Calculated properties

Calculations on a Cs monovacancy in Cs3ZnH5 (No. 140) (8h position, fractional coordinates 0.18, 0.68, 0) with r2SCAN with HSE06 band edges (remark: further charges may be stable) yield a transition level ε(0/-1) measured from the VBM of 0.63 eV and a transition level ε(0/-1) measured down from the CBM of 3.08 eV.
Calculations on Ge incorporated on the Al sublattice paired with Zr incorporated on the Al sublattice in AlN with r2SCAN yield a pair binding energy ((Ge(Al)–Zr(Al))^+2 formed from Ge(Al)^+1 + Zr(Al)^+1, energy released on pairing) of -0.55 eV, a pair binding energy ((Ge(Al)–Zr(Al))^0 formed from Ge(Al)^-1 + Zr(Al)^+1, energy released on pairing) of 1.17 eV and a pair binding energy ((Ge(Al)–Zr(Al))^-1 formed from Ge(Al)^-1 + Zr(Al)^0, energy released on pairing) of 1.35 eV.
Calculations on the (11-1) face of BeAs2 (No. 15) (Be3As3 termination above 4 As) with r2SCAN yield a direction-averaged surface stress (tensile positive) of 0.3 N/m.
Calculations on Ga incorporated on the Si sublattice paired with a Si monovacancy in 4H-SiC with HSE06 (remark: Ga_Si–v_Si can rearrange into a lower defect) yield a transition level ε(-2/-3) measured from the VBM of 2.68 eV and a transition level ε(-2/-3) measured down from the CBM of 0.46 eV.
With r2SCAN, we obtain for a random alloy of Ni0.75Fe2.25Ge (Pm-3m) an atomic volume of 12.0 Å³ per atom.
With r2SCAN, we obtain for the (100) face of 2-MnP4 (P termination above P and P) an outward relaxation of surface P atoms relative to the slab center of -0.04 Å.
Calculations on Li incorporated on the Mg sublattice in Mg3HgSe4 (No. 215) (Δμ at the growth limit of lowest defect ΔHf) with r2SCAN+rVV10 with HSE06 band edges yield an E_form at the VBM (q = +1) of 0.59 eV, an E_form at the VBM (q = 0) of 1.01 eV and an E_form at the VBM (q = -1) of 1.65 eV.
With r2SCAN, we obtain for the (101) face of marcasite RuP2 (P termination above Ru, from the bulk band edges) a CBM depth below vacuum of 4.53 eV.
With r2SCAN with HSE06 band edges, we obtain for a S monovacancy in cubic Na2S (remark: further charges may be stable) a transition level ε(+2/+1) measured from the VBM of 1.47 eV, a transition level ε(+2/+1) measured down from the CBM of 2.06 eV, a transition level ε(+1/0) measured from the VBM of 2.58 eV and a transition level ε(+1/0) measured down from the CBM of 0.95 eV.
Calculations on the (001) face of SrRhPt (No. 74) (half a plane of Pt termination above Sr) with r2SCAN yield a direction-averaged surface stress (tensile positive) of 2.0 N/m.
With HSE06, we obtain for the (001) surface of chalcopyrite MgSnAs2 (I-42d) (ending in half a plane of As over MgSn, from the bulk band edges) an E_vac − E_VBM of 5.53 eV.
With r2SCAN, we obtain for dilute-limit Mn incorporation in Pd3Te2 (No. 63) (remark: it replaces Pd) a solution enthalpy at the solid solubility limit of 0.41 eV, a volume change ΔV of 3.1 Å³ per solute atom and an impurity moment μ_imp of 4.1 μ_B.